DFT results

gas-phase reaction of In(CH₃)₃ with HN(CH₃)₂ to form In(N(CH₃)₂)(CH₃)₂ by proton transfer and CH₄ elimination / ωB97X-D3(BJ) / In–C interatomic distance for the bond that reacts in the first reactant 2.15 angstrom / Mayer bond order (MBO) of the reactive In–C bond in the first reactant 1.03 / Hirshfeld charge of In in the first reactant 0.60 e / bond distance d(H–N) (reactant 2, reacting bond) 1.01 angstrom / Mayer bond index for the H-N bond that reacts in the second reactant 0.98